Computed values

Task: estimate the RPBE result for diffusion of P along the (10-13)[1-210] symmetric tilt GB in hcp Ru (remark: the same calculation in r2SCAN missed its lab check).
Answer: activation energy for migration of the P–vacancy pair on Ru sites along [1-210] 1.72 eV, activation energy for migration of the P–vacancy pair on Ru sites along [30-3-2] 2.58 eV, E_m of the P interstitial/interstitialcy along [1-210] 2.35 eV and E_m of the P interstitial/interstitialcy along [30-3-2] 3.51 eV

Q: What does optB88-vdW//rev-vdW-DF2 give for the reaction Cu(P(CH3)3)(acac)(g) + 2.806 Al(CH3)3(g) → CuAl2(s) + 0.8056 Al(acac)(CH3)2(g) + P(CH3)3(g) + 0.4861 CH2CCHCCH(g) + 7/18 CO(g) + 119/24 CH4(g) (acac: acetylacetonate) (remark: this method missed its lab check, putting depositions too far uphill)?
A: The reaction energy without zero-point or thermal corrections is -2.12 eV, the thermodynamic driving force as ΔG of reaction at 200 °C, each gas at 1 bar is -3.83 eV, the thermodynamic driving force as ΔG of reaction at 300 °C, each gas at 1 bar is -4.17 eV and the thermodynamic driving force as ΔG of reaction at 400 °C, each gas at 1 bar is -4.50 eV.

Task: estimate the r2SCAN with HSE06 band edges result for the point defect Cd_Ga in GaP (remark: may be too deep; only probably shallow; this method missed its lab check).
Answer: (0/1-) defect level above the top of the valence band 0.19 eV and (0/1-) defect level below the bottom of the conduction band 2.07 eV
Measurements on GaP (F-43m) find a defect level above the valence band of 96.5 meV, or 0.0965 eV (for Cd, acceptor ionization energy) and a defect level above the valence band of 96.5 meV, or 0.0965 eV (for Cd, acceptor, Ga site).

Q: What does PBEsol on HSE06 geometries give for a nearest-neighbor W_Hf–Sn_Hf pair in baddeleyite-type HfO2 (charge -2, spin 1, about C1 symmetry, nucleus: O with 3 Hf at 2.08 to 2.35 Å and 1 W at 2.21 Å, 2.21 Å from the atom with the most spin)?
A: The ¹⁷O isotropic hyperfine coupling constant is -0.33 MHz, the A_dip(¹⁷O) (A∥ = A_iso + 2A_dip) is -2.33 MHz, the e²qQ/h for ¹⁷O is -1.89 MHz and the spin-up minus spin-down electron count in the atom's Voronoi cell is 0.051 electrons.

Task: estimate the DD-PBE0 result for self-trapped holes (a peroxide at charge +2) in amorphous In-Ga oxide (In:Ga = 1:5) (Fermi energy at the CB minimum, relative to the defect-free film) (remark: a learned potential made the glass; not checked against measurements, and a related check on crystals missed).
Answer: spread (standard deviation) across sites of the defect formation energy for the Fermi level at the valence-band top, charge state +2 0.31 eV

Task: estimate the DD-PBE0 on HSE06 geometries result for a nearest-neighbor P_Si–B_C pair in 3C-SiC (3C polytype, charge +1, spin 1/2, about Cs symmetry, nucleus: C with 4 Si at 1.88 to 1.89 Å, 3.08 Å from the atom with the most spin, mean of 2 alike) (remark: probably depends on the cell's size).
Answer: carbon-13 contact hyperfine coupling 1.88 MHz, ¹³C anisotropic hyperfine parameter b (A∥ = a + 2b) 2.55 MHz and spin-up minus spin-down electron count in the atom's Voronoi cell 0.022 electrons

Task: estimate the r2SCAN-D4/SMD//B3LYP-D4 with no outer waters result for the conversion of [Ag(C3H4N2)(OH)] to [Ag(C3H3N2)2]⁻ in water by uptake of one C3H3N2⁻ anion and loss of H2O (ligand, in any protonation state: imidazole) (remark: the same calculation in ωB97M-V/SMD missed its lab check; the method's mean absolute error on like measurements is 10.1 log units).
Answer: binding constant expressed as log10 K at 25 °C 8.7

Q: What does rev-vdW-DF2 give for CH3CH2O adsorbed on Rh(111) precovered with 3.0 PF3 per nm² (1.01 nm² cell) (remark: this method missed its lab check on clean surfaces)?
A: The ΔE_form with CH4, H2O and H2 gases as the energy reference is 1.11 eV and the change in adsorption energy relative to the clean surface (positive = weaker binding) is -0.08 eV.